First-principles data

Fe2 Hg1 Y3 (P4/mmm) by HISS (remark: not the ground state; doubtful) -> volume per atom 24.1 A^3/atom
C1 Cr1 N2 Nb2 (Immm), +1.5% equibiaxial strain in (010) by r2SCAN -> distance from Nb to its farthest first-shell neighbor 2.353 Å, strain perpendicular to the (010) plane -0.711 %
Cd1 Li1 Na1 S2 Se2 Si1 (P1) by PBEsol (remark: without LO-TO splitting) -> maximum zone-center phonon frequency (no LO-TO splitting) 515 cm⁻¹
In3 Ni2 (P3̄m1), +0.8% [112̄0] uniaxial strain by LDA -> calculated electronic band gap 0.00 eV
Al7 B1 Zr4 (P6̄m2) by PET-OMAD-S (machine-learned potential) -> Debye temperature from elastic constants 455.3 K
Ca2 O4 Sn1 (Pbam) by r2SCAN -> lowest zone-center optical phonon frequency (negative if imaginary) 107.2 cm⁻¹, lattice thermal conductivity at room temperature, averaged over x, y and z 11.27 W/(m K), average κ_L at room temperature (isotopically pure) 11.46 W/(m K)
Ga1 Os1 (Pm3̄m), in the FeGa lattice by HISS (remark: without LO-TO splitting) -> maximum zone-center phonon frequency (no LO-TO splitting) 188 cm⁻¹
Ge1 Li2 S2 Se2 Sr1 (C2) by PBEsol -> unit cell dimension a 10.25 Å, b-axis lattice constant 6.691 Å, unit cell dimension c 6.695 Å, crystallographic density D_x 3.749 g cm⁻³, mean NN distance 2.420 Å, conventional unit cell angle β 130.1 °
Cu2 Hg1 Se2 Sn1 Te2 (Fmm2) by PBEsol -> N(E) within ~0.4 eV of E_F 0.180 states/eV per atom, max. Γ phonon freq. (computed cell) 204.1 cm⁻¹, excess enthalpy over a mechanical mixture of I4̄2m Cu₂HgSnTe₄ and I4̄2m Cu₂HgSnSe₄ 15.41 meV per atom
Ba1 F6 Ti1 (R3̄m), +2.4% axial strain along [112̄0] at fixed cross-section by PBEsol -> strain energy 2.086 meV per atom, σ_uniaxial (tensile > 0) 1.841 GPa
Cd2Mg3ZnO6 (P1) by PBEsol -> bulk modulus 117 GPa
Fe2 Ni1 W1 (P4/mmm), under 7.5 GPa pressure by WC -> calculated electronic band gap 0.00 eV